Simulation summary

In6NPAs4 (Pm), neutral Cu at an interstitial site (Cu_i), 24 atoms per supercell by r2SCAN => calculated electronic gap between occupied and empty levels 0.000 eV